crystal & system & method & remark & (+/-) transition level below the conduction band [eV] \\
\hline
fluorine-on-oxygen substitutional defect in InGaZnO4 (amorphous, 270 K/ps cooling) & 4-fold O site, pre-defect distances 1.87/1.98 Å to Zn and 2.08/2.22 Å to In & r2SCAN & a learned potential made the glass; not checked against measurements; one site in one model; in a larger cell the conduction band may take its electrons; includes a lasting rearrangement of the glass & -0.88 \\